First-principles data

Crystal	Space group	Functional	Energy relative to the I-4 ordering [meV atom⁻¹]
orthorhombic ordered In$_{0.5}$Ga$_{0.25}$Al$_{0.25}$N	#40	GFN1-xTB (tight binding)	24.34